Simulation summary

CaZn2O3 (Immm) by MACE-MPA-0 (machine-learned potential) => B<sub>0</sub> 123 GPa
Hf<sub>2</sub>GeTiO<sub>8</sub> (Cmmm, #65) by GGA-PBEsol => B<sub>0</sub> 229 GPa